| crystal | space group | functional | result |
|---|---|---|---|
| Bi9Sb | Cm | r²SCAN+rVV10 | elastic constant C44 10.0 GPa; elastic constant C55 17.8 GPa; elastic constant C66 30.9 GPa; elastic constant C15 -6.5 GPa; elastic constant C25 0.3 GPa; elastic constant C35 -17.4 GPa |
| MgBeSi2As4 | I-4, tetragonal | r2SCAN meta-GGA | elastic constant C11 114 GPa; elastic constant C12 50.0 GPa; elastic constant C13 54.3 GPa; elastic constant C33 114 GPa; elastic constant C44 56.5 GPa; elastic constant C66 52.4 GPa |
| C12H6MnN2O4 | C2/c, monoclinic | r²SCAN+rVV10 | elastic constant C11 54.2 GPa; elastic constant C12 37.6 GPa; elastic constant C13 6.4 GPa; elastic constant C22 108 GPa; elastic constant C23 16.2 GPa; elastic constant C33 14.9 GPa |
| CaMn2O6 | C2/m | r²SCAN+U | elastic constant C11 232 GPa; elastic constant C12 104 GPa; elastic constant C13 67.8 GPa; elastic constant C22 222 GPa; elastic constant C23 80.1 GPa; elastic constant C33 142 GPa |
| NaSr2CrF8 | P2_1/c, monoclinic | r²SCAN+U | elastic constant C44 23.7 GPa; elastic constant C55 23.6 GPa; elastic constant C66 39.8 GPa; elastic constant C15 14.3 GPa; elastic constant C25 5.7 GPa; elastic constant C35 -4.8 GPa |
| CaPtSi2 | Cmcm, orthorhombic | r2SCAN meta-GGA | elastic constant C11 146 GPa; elastic constant C12 75.5 GPa; elastic constant C13 61.4 GPa; elastic constant C22 192 GPa; elastic constant C23 107 GPa; elastic constant C33 161 GPa |
| LaIrC | P4_2/mmc, tetragonal | r2SCAN meta-GGA | elastic constant C11 407 GPa; elastic constant C12 52.2 GPa; elastic constant C13 68.0 GPa; elastic constant C33 179 GPa; elastic constant C44 23.9 GPa; elastic constant C66 14.1 GPa |
| CaAg(SO4)2 | P-1, triclinic | r2SCAN meta-GGA | elastic constant C45 -0.2 GPa; elastic constant C46 -2.9 GPa; elastic constant C56 -6.4 GPa |
| SnPO4 | P2_1/c, monoclinic | r2SCAN meta-GGA | elastic constant C44 57.2 GPa; elastic constant C55 42.1 GPa; elastic constant C66 49.9 GPa; elastic constant C15 15.3 GPa; elastic constant C25 17.5 GPa; elastic constant C35 23.4 GPa |
| indium iodate | P6_3, hexagonal | r2SCAN meta-GGA | elastic constant C11 61.1 GPa; elastic constant C12 24.4 GPa; elastic constant C13 22.8 GPa; elastic constant C33 24.8 GPa; elastic constant C44 18.0 GPa |
| LaIrF6 | P-31c, trigonal | r2SCAN meta-GGA | elastic constant C11 22.1 GPa; elastic constant C12 11.7 GPa; elastic constant C13 18.4 GPa; elastic constant C33 47.7 GPa; elastic constant C44 9.5 GPa; elastic constant C15 -6.5 GPa |
| HfZrTiNi2Pd2As4 | Pm, monoclinic | r2SCAN meta-GGA | elastic constant C44 70.5 GPa; elastic constant C55 47.9 GPa; elastic constant C66 70.9 GPa; elastic constant C15 3.6 GPa; elastic constant C25 1.5 GPa; elastic constant C35 3.8 GPa |